VFeRhPt (Pmmm), at 3 GPa by DFT-PBEsol (remark: doubtful) -> orbital magnetic moment of the most magnetic element 0.056 μ_B
C4H5N3O5 (P-1), under 1 GPa by HISS (remark: doubtful) -> harmonic mean of the directional hole effective masses 2.843 m_0
Cs2LiRhF6 (P-3m1) by DFT-PBEsol (remark: without LO-TO splitting) -> maximum zone-center phonon frequency (no LO-TO splitting) 576 1/cm
WNb4 (C2/m) by DFT (r2SCAN) -> volume 17 A^3/atom
NaTbSe2 (R-3m) by WC -> largest local spin magnetic moment μ_spin 5.876 μ_B
In6AlSb7 (R3) by DFT (r2SCAN) -> harmonic mean of the directional hole effective masses 0.053 m_0
Na2CdMnCl6 (R3) by PET-OMat-S (machine-learned potential) (remark: without LO-TO splitting) -> maximum zone-center phonon frequency (no LO-TO splitting) 248 1/cm
Ba2GeSe4 (P2_1/m) by LC-ωPBE -> calculated lowest direct bandgap 7.230 eV
NiWS4 (P2/c) by DFT (r2SCAN) -> D(E) averaged from about 0.4 eV below to about 0.4 eV above EF 0.556 states/eV per atom
Sc4SSe5 (C2/m) by PET-OMAD-S (machine-learned potential) -> ΔEf -1.7 eV atom⁻¹
C2H6Mg (P2_1/c) by r2SCAN+D3(BJ) -> volume 8 A^3/atom
Ni2MoS2Se4 (P3m1) by rVV10 -> ΔEf -0.3 eV atom⁻¹
Sr2SeI2 (P-3m1) by PET-OMat-S+D3(BJ) (machine-learned potential) -> volume 38 A^3/atom
Nb2SnSSe5 (P3m1) by r2SCAN+D3(BJ) -> ΔEf -0.8 eV atom⁻¹
CdZn2STe2 (C222), (001)-plane biaxial strain: +1% by MACE-MPA-0 (machine-learned potential) -> volume 26 A^3/atom
MnWB (P4/mbm) by MACE-MPA-0 (machine-learned potential) -> volume 11 A^3/atom